Simulation summary

At the DFT-PBEsol level, monoclinic Mg3Pb3Cu4In4 [C2/m] shows a density of states within about 0.4 eV of the Fermi energy of 0.341 states/eV per atom and a mixing enthalpy with respect to Cmmm Mg3Cu2In2 and Cmmm Pb3Cu2In2 of -16.69 meV/atom.
According to DFT-PBEsol, a neutral palladium antisite on the silver site in tetragonal Zr4PdAg [P4/mmm] (24-atom cell) has a density of states within about 0.4 eV of the Fermi energy of 0.672 states/eV per atom.
According to DFT-HSE06, rhombohedral In3GaAs3Sb [R3m] has a computed largest energy gap near the Fermi level of 0.347 eV and a computed ε(lowest unoccupied) − ε(highest occupied) of 0.347 eV.
According to PBEsol+DMFT, tetragonal MgNbZn2(110) surface [P4/mmm] (4.1 Å film) has a largest screened d-shell local moment in the paramagnetic phase of 0.214 μ_B, a largest instantaneous d-shell magnetic moment of 1.832 μ_B and a m*/m_band of 1.114.